{"formula": "amorphous InGaZnO4 with an OH coverage of 6.9 nm⁻²", "case": "etch step *Ga + *OH + HF(g) + NH3(g) → *Ga-F + H2O(g) + NH3(g) (HF turning OH into H2O, with NH3 as the proton's relay, with its F going to Ga), surface unit cell of 1.16 nm²", "xc": "ωB97M-V//r²SCAN+rVV10", "remark": "not checked against measurements; one patch of a glass that a learned potential made; the surface is metastable, as it has a lower form", "co-adsorption energy of both molecules before reaction (negative if bound) [eV]": -1.36, "reaction energy (from the separated reactants to the separated products) [eV]": -0.34, "reaction energy (from the separated reactants to the separated products, at the best site found) [eV]": -0.38}
{"formula": "cubic boron nitride", "case": "Sn dopant on a B site (Sn_B), defect charge of +1", "xc": "GGA-PBEsol", "remark": "from a small supercell, whose images affect the defect strongly", "on-site force constant of Sn (in any direction) [eV/Å²]": 45.6}
{"formula": "a-InGaO (In:Ga = 1:5)", "case": "O atom (bonded to 2 In and 2 Ga; 2.69 Å from the defect) at an O vacancy (charge 0; the missing O was bonded to 1 In and 3 Ga; nearest metals Ga at 1.3 Å, In at 2.2 Å, Ga at 2.4 Å, Ga at 3.0 Å and In at 3.5 Å)", "xc": "HSE06 on r²SCAN geometries", "remark": "such values missed their lab check; a learned potential made the glass", "quadrupole coupling C_Q of ¹⁷O [MHz]": -3.73}
{"formula": "thermally driven ALD of molybdenum on Mo(321) with [MoCp(η3-C3H5)(CO)2] in the first half-cycle and HCOOH in the second", "case": "doses: 10 Pa for 2 s then 100 Pa for 10 s, with 5 s purges", "xc": "a mean-field microkinetic model on optB88-vdW//rev-vdW-DF2 (worse than guessing on published processes)", "remark": "this model missed its lab check; every site acts as a step edge in the model; the precursor already loosens a ligand as it lands; the model has no sink for the precursor's carbon, so any that stays limits growth; no sign that the precursor is stable; saturation is unsure, as dense layers rebuild the surface", "highest temperature of the ALD window (scanned from 50 to 400 °C) [°C]": 400}
{"formula": "GeAsSe", "sg": "Pnna", "case": "interstitial B", "xc": "DD-RSH-CAM", "remark": "a lower state may be missing; the guest may have taken a host atom's site; this method missed its lab check", "transition level above valence band (+1/-1) [eV]": 1.63, "transition level below conduction band (+1/-1) [eV]": 0.85}
{"formula": "elemental ruthenium (Ru)", "sg": "Fm-3m, #225", "case": "Te_Ru at the (111) intrinsic stacking fault, ΔE = E(site) − E(bulk site)", "xc": "PBEsol on rescaled r²SCAN geometries (VASP)", "remark": "not checked against measurements; the reference site may not be converged", "site energy (1.1 Å from the fault's middle, in hexagonal stacking) [eV]": 0.810, "site energy (3.2 Å from the fault's middle, in cubic stacking) [eV]": 0.278, "site energy (5.4 Å from the fault's middle, in cubic stacking) [eV]": -0.027}
{"formula": "gas-phase dissociative ionization e⁻ + GeMeF → GeMe + F⁺ + 2 e⁻", "xc": "CCSD(T)//ωB97X-D3(BJ)", "remark": "not checked against measurements", "thermochemical threshold energy at 0 K [eV]": 22.79}
{"formula": "slab model of the orthorhombic Pca21 HfO2 (001) surface (free-standing, 6 cation layers)", "case": "polar axis c, 1×2 cell, with 2 × (OH⁻ added on the positive face and H⁺ added on the negative face), doped with 1 La for Hf and 1 interstitial H per 52 Å² cell, dopants in the outermost cation layer at the polarization's positive face", "xc": "r²SCAN on r²SCAN+rVV10 geometries", "remark": "the same calculation in r2SCAN+rVV10 missed its lab check; includes a lasting rearrangement of the host", "segregation energy from the film's middle (negative if favorable) [eV per La]": -1.937}
{"formula": "low quartz (silicon(IV) oxide)", "case": "As-F pair (As_Si–F_O), charge +1, spin 1/2, about C1 symmetry, nucleus: O with 2 Si at 1.64 Å, 2.59 Å from the atom with the most spin", "xc": "PBEsol on HSE06 geometries", "remark": "this charge is never the stable one; the sign means little, as η is near 1", "quadrupole coupling eQVzz/h of ¹⁷O [MHz]": -4.34}
{"formula": "Al(CH3)3Br(ads) → Al(CH3)3(ads) + Br(ads) on the W(110) surface", "xc": "r²SCAN+rVV10//rev-vdW-DF2", "remark": "the same calculation in rev-vdW-DF2 missed its lab check; a bond is so stretched that an adsorbate may be little more than its pieces; no saddle, as the path falls straight to the products; further bonds break past the saddle", "energy of the proposed path's top above the adsorbed reactant [eV]": 0.15}
{"formula": "scandium monosilicide (ScSi)", "sg": "Cmcm, #63", "case": "single Si self-diffusion hop by the vacancy mechanism, jump vector (-1, 0, 0) in fractional coordinates, jump length 3.99 Å", "xc": "r²SCAN", "remark": "not checked against measurements; not relaxed in its magnetic state", "energy barrier [eV]": 3.99}
{"formula": "the reaction CH3CH* → CH3C* + H* on Al/Ni-terminated NiAl(110)", "xc": "rev-vdW-DF2", "remark": "this method missed its lab check", "activation barrier from the adsorbed reactant [eV]": 0.34}
{"formula": "aqueous Si–Si hydrolysis of the silicon model cluster SiH2(OH)–SiH2SiH3", "case": "microsolvated by 3 additional waters, in pure water, associative channel, not the lowest located", "xc": "ωB97M-V/C-PCM//B3LYP-D4", "remark": "this method missed its lab check", "Gibbs energy barrier at 25 °C (largest rise from the reactants or any minimum reached first) [kJ/mol]": 108.2}
{"formula": "wurtzite Al0.67Sc0.33N with Hf on 2.08% of the cation sites and C on 2.08% of the anion sites", "case": "stress-free, one quasi-random Al31Sc16HfCN47 cell", "xc": "r²SCAN+rVV10", "mean Born effective charge of Al (perpendicular to c) [e]": 2.64, "mean Born effective charge of Al (along c) [e]": 2.75, "mean Born effective charge of Sc (perpendicular to c) [e]": 3.02, "mean Born effective charge of Sc (along c) [e]": 3.31, "mean Born effective charge of Hf (perpendicular to c) [e]": 3.38, "mean Born effective charge of Hf (along c) [e]": 3.96}
{"formula": "the gas-phase dissociative electron attachment e⁻ + BMe2(PH3) → BMe(PH3)⁻ + CH3", "xc": "B2GP-PLYP-D3(BJ)//ωB97X-D3(BJ)", "remark": "not checked against measurements", "thermochemical threshold energy at 0 K [eV]": 3.66}
{"formula": "La- and Nb-codoped o-ZrO2 (Pca2₁), La at 6.25% and Nb at 6.25% of the cation sublattice", "case": "stress-free, one SQS (Zr28La2Nb2O64), homogeneous switching, polar layers become spacers and spacers become polar", "xc": "LDA", "remark": "not checked against measurements", "switching barrier [meV per formula unit]": 25.5, "energy of the reversed state relative to the start, with the dopants left in place [meV per formula unit]": -2.6, "spontaneous polarization (half the charge switched along c) [μC/cm²]": 54.5}
{"formula": "SiH4/Si(111):F, with each top-layer Si bonded to a single F", "case": "molecular adsorption, coverage 0.87 nm⁻²", "xc": "CCSD(T)-corrected RPA+rSE//r²SCAN+rVV10", "remark": "not checked against measurements; an idealized termination", "adsorption energy (negative if bound) [eV]": -0.13}
{"formula": "Ge(100)-(2×1) with one OH and one H on each dimer, all OH on the same side of the dimer row", "case": "etch step (*Ge)2(*GeH)Ge(OH) + HF(g) + H2O(g) → (*Ge)2(*GeH)GeF + H2O(g) + H2O(g) (HF replacing OH, with H2O as the proton's relay), at a site where one Ge atom starts bonded to O at 1.80, Ge at 2.44, Ge at 2.45, Ge at 2.51 Å, 1.28 nm² cell", "xc": "ωB97M-V//r²SCAN+rVV10", "remark": "r2SCAN+rVV10 missed its lab check on barriers", "activation barrier (from the adsorbed state) [eV]": 0.59, "transition-state energy (relative to the separated reactants) [eV]": -0.73, "reverse barrier (from the adsorbed products) [eV]": 0.45, "overall barrier (largest rise from any state to a later one, desorption included) [eV]": 1.05}
{"formula": "hydroxylated α-Al2O3(0001), with 15.3 bridging OH per nm²", "case": "Hf atom (bonded to 4 O, and to O of the surface) of intact adsorbed Hf(OiPr)4, coverage 0.73 per nm²", "xc": "r²SCAN+rVV10", "shortest bond length Hf-O [Å]": 1.93, "longest bond length Hf-O [Å]": 2.01, "bond length Hf-O (to the surface) [Å]": 2.29, "height above the adsorbate-free surface's top heavy atom [Å]": 2.5}
{"formula": "elementary step CHCCHO* + O* → CHCCO* + OH* on Cu(111)", "xc": "rev-vdW-DF2", "remark": "not checked against measurements", "reaction energy (each species adsorbed separately) [eV]": -0.20}
{"formula": "pair of neutral Ne and Cd atoms in vacuum", "case": "lab energies for Ne on stationary Cd, classical scattering off the repulsive wall of the lowest electronic state found", "xc": "scalar-relativistic r²SCAN", "remark": "not checked against measurements", "nuclear stopping cross section (at 118 eV) [eV Å²]": 105, "nuclear stopping cross section (at 354 eV) [eV Å²]": 182, "nuclear stopping cross section (at 1180 eV) [eV Å²]": 298, "nuclear stopping cross section (at 3539 eV) [eV Å²]": 419}
{"formula": "(111)-oriented bixbyite In2O3 with a bare surface", "case": "Cl atom (bonded to 2 In of the surface) of the adsorbed product of the step HfCl4 → HfCl3* + Cl*, adsorbate coverage of 0.56 per nm²", "xc": "r²SCAN+rVV10", "remark": "the product may have lower forms", "shortest bond length Cl-In (to the surface) [Å]": 2.57, "longest bond length Cl-In (to the surface) [Å]": 2.82, "height above the adsorbate-free surface's top heavy atom [Å]": 0.9}
{"formula": "interstitial C at the (101) twin boundary in MnP-type NiSi", "case": "1.98 solute atoms per nm²", "xc": "r²SCAN", "remark": "a lower structure may exist; the solute changed the boundary's structure", "shortest C-Si distance [Å]": 1.94, "shortest C-Ni distance [Å]": 2.03, "Bader charge of the C solute [e]": -1.62, "expansion normal to the boundary, relative to the clean one [Å]": 0.03}
{"formula": "reaction Ni(tmeda)Cl* → Ni(tmeda)* + Cl* on Si-terminated NiSi2(111)", "case": "tmeda: tetramethylethylenediamine", "xc": "r²SCAN+rVV10//rev-vdW-DF2", "remark": "this method puts whole depositions too far uphill", "reaction energy (each species adsorbed separately) [eV]": -0.55}
{"formula": "Ti replacing one Si atom at a depth of 3.5 Å in Ni-terminated δ-Ni2Si(100)", "case": "c > a > b cell setting", "xc": "rev-vdW-DF2", "remark": "this method missed its lab check on pure metals; the clean slab may be magnetic", "substitution energy (Ti taken from solid Ti, Si returned to solid Si) [eV]": 0.60}
{"formula": "LaCu2", "sg": "P6/mmm", "xc": "GGA-PBEsol", "remark": "not checked against measurements", "Fermi surface area summed over both spins [Å⁻²]": 27.8, "mean Fermi velocity [×10⁵ m/s]": 6.15, "density of states at the Fermi level [states/(eV atom)]": 0.585}
{"formula": "gas-phase dissociation GaMe2I → GaMeI + CH3", "xc": "B2GP-PLYP-D3(BJ)//ωB97X-D3(BJ)", "remark": "not checked against measurements", "bond dissociation energy at 0 K [eV]": 3.07}
{"formula": "Lu5Si3", "sg": "P63/mcm, #193", "case": "crystal structure from r2SCAN", "xc": "LAK + Boltzmann transport with a constant mean free path", "remark": "not checked against measurements", "transverse orbital magnetoresistance Δρ/ρ (averaged over three axes, with field times mean free path at 100 T nm) [%]": 2.0, "transverse orbital magnetoresistance Δρ/ρ (averaged over three axes, with field times mean free path at 1000 T nm) [%]": 42, "longitudinal orbital magnetoresistance Δρ/ρ (averaged over three axes, with field times mean free path at 100 T nm) [%]": 0.71, "longitudinal orbital magnetoresistance Δρ/ρ (averaged over three axes, with field times mean free path at 1000 T nm) [%]": 13}
{"formula": "atomic C adlayer on Si-terminated C54-TiSi2(111)", "case": "1.36 nm² surface supercell", "xc": "r²SCAN+rVV10//rev-vdW-DF2", "remark": "not checked against measurements; lies above a mixture of thinner and denser layers in rev-vdW-DF2", "mean formation energy per adsorbate (2.2 per nm², against CH4(g) and H2(g)) [eV]": 1.79}
{"formula": "amorphous 2:2:1 indium-gallium-zinc oxide", "case": "O atom (bonded to 1 In, 1 Ga and 1 Zn at 1.85 to 2.01 Å), quenched sample no. 7, free of defects", "xc": "LAK on r²SCAN geometries", "remark": "such values missed their lab check; a learned potential made the glass", "quadrupole coupling C_Q of ¹⁷O [MHz]": 4.54}
{"formula": "splitting of a free TeO2Br2 molecule into neutral TeOBr2 and O fragments", "xc": "PBE0-D3(BJ)//ωB97X-D3(BJ)", "remark": "not checked against measurements", "bond dissociation energy at 0 K [eV]": 1.95}
{"formula": "polar orthorhombic (Pca21) ZrO2 with Y on 6.25% of the cation sites and Ta on 6.25% of the cation sites", "case": "clamped to the polar phase's (001) plane at -2% biaxial strain, in its own lowest orientation, one quasi-random Zr28Y2Ta2O64 cell", "xc": "r²SCAN", "remark": "not checked against measurements", "shortest edge of the pseudocubic cell [Å]": 4.978, "middle edge of the pseudocubic cell [Å]": 5.184, "longest edge of the pseudocubic cell [Å]": 5.309}